## hydroxylated α-cristobalite SiO2(101) (single silanols, 4.9 OH/nm²), band of the wag of CH2 bonded to C and N (mixed with the umbrella of CH3 bonded to C; the lower in wavenumber of 2 such; one mode per cell) at the reacting site after the step O-H* + SiMe3(NEt2) → O-SiMe2(NEt2)* + CH4, simulation cell of 1.6 nm²
rev-vdW-DF2 results
remark: not checked against measurements; the product may have lower forms
IR band intensity per simulation cell (electric field along the surface normal): 2.7 km/mol